Sc-Pd compound Sc5Pd2 (Ibam) by r2SCAN meta-GGA → spectral width of the hyperbolic regime 0.00 eV, average interband contribution to Im(ε) in the 800–2500 nm range 32
Ca2Co (Pnma) by r²SCAN+rVV10 → volume 30.0 A^3/atom
Sr6Ta2O11 (strontium tantalum oxide) (P1) by r2SCAN meta-GGA → average Bader charge of Sr 1.60 e, average Bader charge of Ta 2.91 e, average Bader charge of O -1.40 e
Ca-Pt-Al compound CaPtAl11 (C2/m) by r2SCAN meta-GGA → formation enthalpy -0.25 eV atom⁻¹